Simulation summary

We ran DFT (r2SCAN) on the point defect Au_Cd in zinc-blende cadmium selenide in F-43m, cubic (1 in 16) and found that its substitution energy is 2.50 eV.

We ran hybrid DFT (HSE06) on the point defect Ca_Li in cubic LiTiIrSi in F-43m, cubic (1 in 16) (remark: doubtful: it includes the strain energy of another functional's geometry) and found that its substitution energy is 3.77 eV.